Task: estimate the optPBE-vdW result for tetragonal GdPdSb2 (P4/nmm).
Answer: magnetization M 1.72 μ_B/atom

Q: What does GAM give for a rhombohedral Co3Ni2(10-11) slab (R-3m) (8.5 Å thin film)?
A: The magnetization M is 1.35 μ_B/atom.

Q: What does r²SCAN+rVV10 give for a rhombohedral IrCo2NiGa4(11-20) slab (R-3m) (10.3 Å thin film)?
A: The magnetization M is 0.31 μ_B/atom.

Q: What does HSEsol give for the (111) surface of RhNi3 (Pm-3m) (8.2 Å film)?
A: The magnetization M is 0.96 μ_B/atom.